Simulation summary

| Formula | Symmetry | Case | Method | Remark | Substitution energy [eV] |
|---|---|---|---|---|---|
| enargite (Cu$_3$AsS$_4$) | - | I$_{S}$ (site 2 of 3), 1 in 16 | DFT (r2SCAN) | - | 1.19 |
| tetragonal Cu$_2$HgI$_4$ | P$\bar{4}$2m, no. 111 | Br$_{I}$, 1 in 16 | PET-MAD-S 1.6 (machine-learned potential) | - | -0.21 |
| Ti3NbRu3Co | Amm2 | Al substituting for Co, 1 in 4 | DFT (PBEsol) | - | 0.11 |
| hexagonal SrPd$_6$Sb$_4$ | P$\bar{6}$m2, no. 187 | Eu$_{Sr}$, 1 in 6 | DFT (PBEsol) | - | -0.29 |
| RhHg2 | P4/mmm | Zn substituting for Hg, 1 in 16 | MACE-MPA-0 (machine-learned potential) | - | -0.32 |
| triclinic Ta$_3$Nb$_5$As$_3$P$_5$ | P1, no. 1 | S$_{P}$ (next to 6 Nb), 1 in 10 | DFT (PBEsol) | - | -0.22 |
| tetragonal Au$_2$PdSn | I$\bar{4}$m2, no. 119 | Cd$_{Pd}$, 1 in 8 | r2SCAN+SOC | doubtful: it includes the strain energy of another functional's geometry | 0.33 |
| hexagonal CaInGe | P6$_3$/mmc, no. 194 | Ti$_{Ca}$ (next to 6 Ge), 1 in 12 | DFT (PBEsol) | doubtful | 2.42 |
| TlOCl | - | I$_{Cl}$ in a sheet, 1 in 8 | hybrid DFT (HSE06) | - | 0.47 |
| CsCl-type VRu | - | Sr$_{V}$, 1 in 16 | hybrid DFT (HSE06) | - | 3.36 |
| orthorhombic CoAsS | Pmn2$_1$, no. 31 | O$_{S}$, 1 in 8 | DFT (r2SCAN) | - | -0.04 |
| hexagonal Nb$_4$AlC$_2$P | P$\bar{6}$m2, no. 187 | Si$_{Al}$, 1 in 4 | DFT (PBEsol) | - | -0.10 |